HISS gives a missing carbon atom adjacent to silicon-site magnesium in 4H-silicon carbide (at the h site of Si and the k site of C, spin moment 1 μB in charge state +1 and 0 μB in charge state 0) (remark: such values missed their lab check) an emission bandwidth at 0 K for electron capture by a center of charge +1 of 0.46 eV.
transition-state theory on HSE06-D3(BJ)//r2SCAN+rVV10 predicts that the reaction Si-H* + Hf(MeCp)2Me(OMe) → Si-Me* + HfH(MeCp)2(OMe) (Hf(MeCp)2Me(OMe) = methoxo(methyl)bis(methylcyclopentadienyl)hafnium) on Si(100)-(2×1), with one H on each dimer atom (1.18 nm² cell, gas at 10 Pa) (remark: r2SCAN+rVV10 missed its lab check on sticking probabilities; with estimated vibrations) has a common logarithm of the forward reaction rate coefficient (per second, from the adsorbed state) at 250 °C of -1.1.
DFT (PBEsol) gives monoclinic P21/c Hf0.5Zr0.5O2 (on a (001) polar-phase template at +2% epitaxial strain, in its own energetically favored orientation, one Hf16Zr16O64 quasirandom configuration) (remark: not checked against measurements) a shortest cell edge in the pseudocubic setting of 5.131 Å, a median of the three pseudocubic lattice parameters of 5.135 Å and a longest pseudocubic lattice parameter of 5.347 Å.
r2SCAN+rVV10 gives the reaction N-H* + RuCp2 → N-Ru(C5H5)* + CpH (RuCp2 = bis(cyclopentadienyl)ruthenium) at a full inhibitor layer of acetic acid (bound by AcOH + NH2* → C2H3O2* + NH3; 4.3 per nm²) on amorphous Si3N4 with 4.3 NH2 and 4.3 NH per nm² (1.16 nm² cell) (remark: one patch of a glass that a learned potential made; the slab has a lower form) a reacting H–C bond distance at the saddle point of 1.34 Å, a reacting Ru–N bond distance at the saddle point of 2.24 Å, a reacting N–H bond distance at the saddle point of 1.37 Å, a reacting ruthenium–carbon distance at the transition state, shortest of 5 of 2.32 Å and a TS Ru–C distance (reacting, longest of 5) of 3.10 Å.
PBEsol on HSE06 geometries predicts that oxygen-site nitrogen adjacent to silicon-site magnesium in quartz (silicon dioxide) (P3221) (charge +2, spin 1/2, about C1 symmetry, nucleus: Si with 4 O at 1.60 to 1.69 Å, 2.65 Å from the atom with the most spin) has a Voronoi spin population of the atom of 0.026 electrons.
transition-state theory on HSE06-D3(BJ)//r2SCAN+rVV10 gives the reaction Hf(NMe2)4 → HfC8H24N4(H)* (in which the surface's O-H bond parts, with what it took from the surface in brackets; Hf(NMe2)4 = tetrakis(dimethylamido)hafnium) at a full inhibitor layer of (diethylamino)trimethylsilane (bound by SiMe3(NEt2) + H* → SiC3H9* + C4H11N; 2.5 per nm²) on amorphous HfO2 surface with an OH density of 6.7 nm⁻² (lateral cell area 1.19 nm², under 10 Pa of gas) (remark: not checked against measurements; one patch of a glass that a learned potential made; with estimated vibrations) an activation energy for reaction out of the adsorbed state from the Arrhenius equation at 250 °C of 0.38 eV, a common logarithm of the forward reaction rate coefficient (per second, from the adsorbed state) at 250 °C of 7.4 and a log10 of the site-normalised forward rate (s⁻¹) at 250 °C, reverse step neglected of -1.5.
r2SCAN on r2SCAN+rVV10 geometries gives a C atom (bonded to H, 2 C and Mg; one of 2 alike) of intact adsorbed MgCp2 on amorphous Al2O3 with 7.2 OH per nm² (coverage 0.90 per nm²) (remark: one small patch, and a learned potential made the glass; the surface is metastable, as it has a lower form; partly dissociated, with a bond stretched by over 18%; a bond of the surface opens) a net Bader charge of the carbon atom in the ground state of -0.27 e, a Bader charge on C in the core-hole state, including the charge of the hole of -1.30 e, a core-hole-induced increase in the adsorbate's Bader electron count (overestimates CT) of 0.11 and a peak-to-peak variation of the initial-state carbon 1s shift among like atoms of 0.08 eV.
r2SCAN-D4//ωB97X-D3(BJ) predicts that the gas-phase dissociation InMe2(iPr) → InMe2 + iPr (remark: not checked against measurements) has a BDE at 0 K of 1.95 eV.
HSE06 on r2SCAN+rVV10 geometries predicts that Zr in place of Hf at the 180° domain wall on (010) in polar orthorhombic (Pca21) Hf0.5Zr0.5O2 (with the tetragonal pattern reversed and the polar layers in register, which is locally Pbca, cations ordered in planes that alternate along c, at +1% biaxial strain across the polar axis, charge 0, defect at (0, 0, 0) of the non-polar parent's cell, one defect per 53 Å² of wall, wall moving with oxygen crossing the cation plane) (remark: not checked against measurements) has an energy barrier for the domain wall to step through the defect in the easier direction of 0.895 eV, a harder-direction activation barrier for a domain-wall step across the defect of 0.900 eV, a ΔE_barrier for the DW to pass the defect, overall, easier direction of 0.900 eV, an Ea for domain-wall motion past the defect (overall, hard direction) of 0.901 eV and an energy barrier for moving the defect-free domain wall over the same wall area of 0.897 eV.
LAK ΔSCF on r2SCAN geometries predicts that the metal atom (of those within 4 Å) whose 1s level changes most at interstitial H (charge +1) in low-density amorphous InGaZnO4 (5.24 g/cm³) (remark: not checked against measurements; a learned potential made the glass; without the cell's charged background, about 0.2 eV higher per unit of positive charge; some sites aren't minima in HSE06) has a Ga 2p binding energy minus its mean value in the defect-free film (averaged over 11 Ga sites) of 0.26 eV, a Ga 2p binding energy minus its mean value in the defect-free film (minimum over 11 Ga sites) of -0.04 eV and a XPS binding-energy shift of Ga 2p from the gallium average in the defect-free film (highest value among 11 sites where the probed atom is Ga) of 0.67 eV.
r2SCAN-D4//PBE0-D3(BJ) gives the gas-phase reaction ZrBr3 → ZrBr2 + Br (remark: not checked against measurements; a ground state's spin is unsure) a ΔH_diss(298 K) of the bond of 445.7 kJ mol⁻¹.
RPBE on rescaled r2SCAN geometries predicts that an excess chlorine atom in a-MoN (in one cell, at the highest saddle of the easiest endless path, with nearby atoms Mo 2.24, Mo 2.32, Mo 2.41, Mo 2.43, N 2.44, N 2.47, N 2.56 Å away, without zero-point energy) (remark: not checked against measurements; for H in metallic glasses such barriers are mostly above the measured ones; a learned potential made the glass) has an activation energy for permeation per atom relative to Cl2 gas of 3.60 eV.
transition-state theory on r2SCAN+rVV10 predicts that the reaction [C5HF6O2]* + Mo(CO)6 → [C5HF6O2]Mo(CO)5* + CO at a full inhibitor layer of hexafluoroacetylacetone (enol) (bound by Hhfac → C5HO2F6* + ½ H2; 2.0 per nm²) on clean W(110) (lateral cell area 1.48 nm², under 10 Pa of gas) (remark: not checked against measurements; from a constrained structure, not a true saddle; other bonds change too; the top may be a constrained point on the way into the layer; with estimated vibrations) has a base-10 logarithm of the per-site net rate in s⁻¹ at 150 °C, assuming no competing reactions of -2.2, a base-10 logarithm of the per-site net rate in s⁻¹ at 250 °C, assuming no competing reactions of -2.2 and a base-10 logarithm of the per-site net rate in s⁻¹ at 350 °C, assuming no competing reactions of -2.2.
harmonic transition-state theory on r2SCAN+rVV10//rev-vdW-DF2 gives the reaction cyclo[CH2CHCHCH2CHCHCHCH]* + O* → cyclo[CH2CHCHCHCHCHCHCH]* + OH* on Cu(111) (remark: the same calculation in rev-vdW-DF2 missed its lab check on barriers) a log10(kf/s⁻¹) at 200 °C, per site at unit coverages of 9.4, a log10(kf/s⁻¹) at 300 °C, per site at unit coverages of 10.0, a log10(kf/s⁻¹) at 400 °C, per site at unit coverages of 10.5 and a base-10 logarithm of the per-site reverse rate constant in s⁻¹ at 300 °C and unit coverages of 2.2.
B2GP-PLYP-D3(BJ)//ωB97X-D3(BJ) gives gaseous Ni(EtCp)(OH) (name: (ethylcyclopentadienyl)(hydroxo)nickel) (remark: not checked against measurements) a vertical ionization energy of 8.22 eV and an IE_ad of 7.94 eV.
DFT-LDA predicts that monoclinic (P21/c) Hf0.5Zr0.5O2 with B on 6.25% of the cation sites and compensating vacancies on 1.56% of the O sites (stress-free, one quasi-random Hf15Zr15B2O63 cell) (remark: not checked against measurements) has a ΔE vs. Pca2_1 of -44.6 meV per formula unit.